Computed values

DFT (LDA) run on Li-B co-doped wurtzite ZnO with 16.7% Li and 16.7% B on the cation sites, cell relaxed to zero stress, single Zn32Li8B8O48 SQS, all units switched together via the layered hexagonal phase (remark: the same calculation in r2SCAN+rVV10 missed its lab check; real films switch at far lower fields) finished: forward-switching intrinsic Ec, from the steepest gradient of the energy–polarization path = 22.9 MV/cm, intrinsic coercive field from max. dE/dP along the path, backward switching = 28.3 MV/cm
DFT (LDA) run on polar Pca2₁ Hf0.5Zr0.5O2 containing Sc on 6.25% of cation sites together with compensating O-site vacancies on 1.56% of O sites, ε = -2% (biaxial), (001) film, Hf15Zr15Sc2O63 SQS supercell, uniform P reversal along the tetragonal-mediated path (remark: the same calculation in r2SCAN+rVV10 missed its lab check; real films switch at far lower fields) finished: forward-switching intrinsic Ec, from the steepest gradient of the energy–polarization path = 10.5 MV/cm, intrinsic coercive field from max. dE/dP along the path, backward switching = 10.2 MV/cm
DFT (LDA) run on polar Pca2₁ HfO2 containing Yb on 6.25% of cation sites together with compensating O-site vacancies on 1.56% of O sites, cell relaxed to zero stress, single Hf30Yb2O63 SQS, all units switched together via the tetragonal structure (remark: the same calculation in r2SCAN+rVV10 missed its lab check; the tetragonal structure is distorted; real films switch at far lower fields) finished: forward-switching intrinsic Ec, from the steepest gradient of the energy–polarization path = 17.6 MV/cm, intrinsic coercive field from max. dE/dP along the path, backward switching = 13.4 MV/cm
r2SCAN+rVV10 run on HfO2, polar orthorhombic phase (Pca21), (101)-oriented layer strained biaxially by 0%, whole-crystal polarization flip by way of the tetragonal polymorph (remark: this method missed its lab check; real films switch at far lower fields) finished: forward-switching intrinsic Ec, from the steepest gradient of the energy–polarization path = 20.1 MV/cm, intrinsic coercive field from max. dE/dP along the path, backward switching = 20.1 MV/cm
r2SCAN+rVV10 run on ZrO2:(Y,Nb) in the polar Pca2₁ phase, on 12.5% and 12.5% of cation sites respectively, zero stress, single Zr24Y4Nb4O64 SQS cell, homogeneous polarization switching with polar and spacer layers interchanged (remark: this method missed its lab check; real films switch at far lower fields) finished: forward-switching intrinsic Ec, from the steepest gradient of the energy–polarization path = 6.2 MV/cm, intrinsic coercive field from max. dE/dP along the path, backward switching = 8.2 MV/cm